ZnRu2Si in P4/mmm, (110) face, 8.2 Å thick layer by DFT (PBEsol) -> E_surf 2.21 J/m2
rutile GeO2, (100) face, 11.2 Å thick layer by WC (remark: doubtful: it includes the strain energy of another functional's geometry) -> E_surf 1.02 J/m2
ZrMgLi2O4 in I-4m2, (100) face, 10.5 Å thick layer by DFT (PBEsol) -> E_surf 0.97 J/m2
AuPd2Mn3 in Cmmm, (010) face, 6.0 Å thick layer by DFT (PBE) (remark: doubtful: it includes the strain energy of another functional's geometry) -> E_surf 1.53 J/m2
Nb2CN in Imm2, (100) face, 7.5 Å thick layer by DFT (PBE) -> E_surf 2.68 J/m2
CaF2-type NiSi2, (110) face, 9.5 Å thick layer by DFT (PBE) (remark: doubtful: it includes the strain energy of another functional's geometry) -> E_surf 1.08 J/m2
B20 RuGe, (001) face, 7.3 Å thick layer by DFT-LDA (remark: doubtful: it includes the strain energy of another functional's geometry) -> E_surf 2.08 J/m2
MnP-type ZrTe in Pnma, (001) surface, 7.0 Å film by DFT-LDA (remark: doubtful: it includes the strain energy of another functional's geometry) -> E_surf 0.98 J/m2
rock-salt TaC in Fm-3m, (110) surface, 6.3 Å film by DFT (PBEsol) (remark: doubtful: it includes the strain energy of another functional's geometry) -> E_surf 3.61 J/m2 [experimental value: TaC (phase not stated): mean surface energy 1.29 J/m² (1373 K)]
BiNaS2 in R-3m, (11-20) face, 6.1 Å thick layer by optB88-vdW -> E_surf 0.85 J/m2
β-SbO2 in C2/c, (110) surface, 10.1 Å film by r2SCAN meta-GGA -> E_surf 1.48 J/m2
CaKCO3F in P-6m2, (11-20) face, 5.2 Å thick layer by SevenNet-l3i5 (machine-learned potential) -> E_surf 0.42 J/m2
ZrBaS3 in P3m1, (11-20) face, 4.5 Å thick layer by DFT (PBEsol) -> E_surf 0.26 J/m2
Ni2MnScP2 in Pmc21, (010) face, 13.7 Å thick layer by DFT (PBE) (remark: doubtful: it includes the strain energy of another functional's geometry) -> E_surf 1.80 J/m2
InBP2 in P3m1, (11-20) surface, 3.6 Å film by DFT (PBEsol) -> E_surf 0.21 J/m2
ordered WGe0.5Si1.5 in Cmmm, (010) face, 4.0 Å thick layer by SevenNet-0 (machine-learned potential) -> E_surf 1.21 J/m2